First-principles data

We ran rev-vdW-DF2 on N absorbed interstitially just beneath the TiSi(210) surface with Si/Ti termination (axes b < c < a, the most weakly bound atom of an adsorbed layer of 10.3 N atoms/nm² (10 per cell), with the others left on the surface, most stable site up to 2.15 Å deep) (remark: the layer reconstructs the surface, and other reconstructions may be lower) and found that its vibrational frequency of N in the fixed host (lowest of three modes) is 411 cm⁻¹, its vibrational frequency of N in the fixed host (middle of three modes) is 421 cm⁻¹ and its vibrational frequency of N in the fixed host (highest of three modes) is 730 cm⁻¹.
When subsurface interstitial N under the Mo/Si-terminated tetragonal MoSi2(110) surface (1.9 N atoms/nm², most stable site 2.15 to 4.3 Å deep) is calculated with rev-vdW-DF2, the vibrational frequency of N in the fixed host (lowest of three modes) is 453 cm⁻¹, the vibrational frequency of N in the fixed host (middle of three modes) is 571 cm⁻¹ and the vibrational frequency of N in the fixed host (highest of three modes) is 761 cm⁻¹.